- C12H12Cl2N2Pt [C2/c]: r2SCAN+rVV10 calculated smallest valence-to-conduction band separation at the same k-point 2.41 eV, calculated SOC-corrected band gap 2.21 eV